Computed values

| Crystal | Space group | System | Method | Remark | Surface energy per unit area [J m-2] | observed |
|---|---|---|---|---|---|---|
| COTi2 (11-20) | #166 | 4.5 Å film | DFT (LDA) | - | 3.27 | - |
| AlNiRuTi (110) | #99 | 6.4 Å film | DFT-PBE | doubtful: it includes the strain energy of another functional's geometry | 1.88 | - |
| ordered Hf0.5Ti0.5Si2 (110) | #22 | 6.3 Å film | DFT-PBEsol | - | 2.37 | - |
| diruthenium phosphide (Ru2P) | #225 | (111) facet, 12.7 Å film | MACE-MPA-0 (machine-learned potential) | - | 1.66 | - |
| WZ gallium monoarsenide (11-20) | - | 12.2 Å film | SevenNet-l3i5 (machine-learned potential) | - | 0.49 | GaAs (F-43m): surface energy = 0.76 J/m² ((110) face, fracture surface energy) |
| SnSi2CGe2 | Cm | (010) surface, 7.4 Å film | DFT-r2SCAN | doubtful: it includes the strain energy of another functional's geometry | 0.81 | - |
| CoPd | R-3m | (11-20) surface, 6.7 Å film | DFT-PBE | - | 1.68 | - |
| CoFe5Ni4 (110) | #10 | 8.5 Å film | DFT-PBEsol | - | 2.89 | - |
| wolframite-type scandium orthotantalate (001) | - | 5.1 Å film | DFT-PBEsol | - | 1.32 | - |
| TiHfCN | R3m | (11-20) surface, 7.9 Å film | PET-MAD-S 1.6 (machine-learned potential) | - | 3.55 | - |
| MoAlB MAB phase | Cmcm | (001) surface, 7.7 Å film | WC | doubtful: it includes the strain energy of another functional's geometry | 3.12 | - |
| Sn2S3Se | Imm2 | (110) surface, 15.7 Å film | PET-OMat-S (machine-learned potential) | - | 0.26 | - |